Calculated properties

Formula  Symmetry  System  Functional  Result
ScAsSe3  #160  -  HSE06 hybrid DFT  calculated E_gap 1.4 eV
Lu2Si2O7  C2/m  (110) surface  r2SCAN meta-GGA  E_vac − E_VBM 6.8 eV